Simulation summary

Crystal, Space group, System, Functional, Remark, Result
4H-silicon carbide, "P63mc, hexagonal", "Mg–P defect pair (Mg_Si–P_C), 4H polytype, charge +2, spin 3/2, on the quasi-cubic site of C and the quasi-cubic site of Si, about C3v symmetry, nucleus: P with 3 Si at 2.17 Å and 1 Mg at 2.39 Å, part of the defect, 3.18 Å from the atom with the most spin", HSE06, the isotropic part lacks core polarization, smallest-magnitude principal value of the ³¹P hyperfine tensor 109 MHz; middle principal phosphorus-31 HFC value by magnitude 109 MHz; largest-magnitude eigenvalue of A(³¹P) 188 MHz
non-crystalline Ga-Zn oxide of metal composition Ga:Zn = 2:1, -, "Ga atom (bonded to 5 O; 3.42 Å from the defect) at an O vacancy holding two H (charge 0; as two H on metals; the missing O was bonded to 2 Ga and 2 Zn; nearest metals Ga at 2.2 Å, Ga at 2.4 Å, Zn at 2.5 Å, Zn at 2.6 Å and Ga at 3.6 Å)", r²SCAN, such values missed their lab check; a learned potential made the glass, C_Q(⁷¹Ga) -14.5 MHz; η (EFG) 0.79
clean Ta(110), -, "ordered monolayer of the phosphonic acid C12H24F3O3P (R-PO(OH)2 → RPO3H* + ½ H2, R = 12,12,12-trifluorododecyl)", rev-vdW-DF2, this kind of calculation missed its lab check, "coverage Γ of lowest E per molecule (tested at 3.26, 3.72 and 4.35) 3.26 molecules/nm²"
hydroxyl-covered α-Al2O3(0001) surface bearing 15.3 bridging OH groups nm⁻², -, "reaction O-AlEt2* + O3 → O-AlEt(CH2CH2-OOOH)* (oxidant's insertion; following O-H* + AlEt3 → O-AlEt2* + C2H6; the grafted Al is bonded to one O and one OH of the surface), lateral cell area of 1.37 nm²", HSE06-D3(BJ)//r2SCAN+rVV10, not checked against measurements; a barrierless path may exist; a lower path may exist; its electronic state is in doubt; one determinant describes ozone poorly, "activation barrier, largest rise from a minimum to a saddle 0.26 eV"
otherwise H-covered Ge(001)-2×1, -, "reaction Ge2H6(g) → GeH3* + GeH3* (dissociative adsorption; GeH3 goes to the Ge atom and GeH3 to the Ga atom) at the two atoms of one dimer (bare Ge and bare Ga), 2.56 nm² cell", r2SCAN+rVV10, -, "product-state bond length of the newly formed Ge–Ge bond 2.42 angstrom; d(Ge-Ga) of the new bond, product 2.42 angstrom"
α-cristobalite SiO2(101) with 4.9 single silanols per nm², -, "reaction O-Zr(C5H5)(NMe2)2* + H2 → O-ZrH(C5H5)(NMe2)* + HNMe2 (co-reactant's ligand exchange; following O-H* + ZrCp(NMe2)3 → O-Zr(C5H5)(NMe2)2* + HNMe2; the grafted Zr is bonded to one O of the surface), 1.63 nm² cell", HSE06-D3(BJ)//r2SCAN+rVV10, not checked against measurements; other bonds change too, "energy of the separated products relative to the separated reactants -0.43 eV; energy of the adsorbed products relative to the separated reactants, prior to desorption -0.13 eV"
unpassivated (0001) face of hexagonal La2O3, -, "ordered monolayer of the alcohol C10H5F17O (R-OH → RO* + H*, R = 1H,1H,2H,2H-perfluorodecyl, H* on a surface anion)", r2SCAN+rVV10 on rev-vdW-DF2 geometries, "not checked against measurements; a small difference, which magnifies errors; at one density or more, includes a rearrangement of the surface", differential reaction energy per molecule from 2.49 to 2.99 molecules/nm² (negative = favorable) -3.2 eV; differential reaction energy per molecule from 2.99 to 3.74 molecules/nm² (negative = favorable) -2.4 eV
a-Al2O3/a-InGaZnO4 stack, -, O atom (bonded to 1 Al at 1.76 Å and 2 In at 2.00 to 2.15 Å; 4.5 Å from the defect's centre; 2.0 Å into the amorphous InGaZnO4 from the interface) at an O vacancy with added 2 Cl (charge +2; 1.2 Å into the amorphous InGaZnO4 from the interface) in a stack, HSE06 ΔSCF, atoms' shifts narrowly missed their lab check; one small model of the interface; includes a wider rearrangement of the stack, E_B − ⟨E_B⟩ for O 1s (average taken inside the amorphous InGaZnO4 without the defect) -0.25 eV